Within RPBE//r2SCAN+rVV10, an inhibitor layer of octylphosphonic acid (bound by OctPO3H2 → PC8H18O3* + ½ H2) on bare Ru(0001) slab (A = 1.57 nm² per cell) (remark: r2SCAN+rVV10 missed its lab check on layers' densities and losses) is found to have a saturation coverage (until sites run out or further molecules gain over 2.0 eV less than the first) of 5.7 molecules per nm².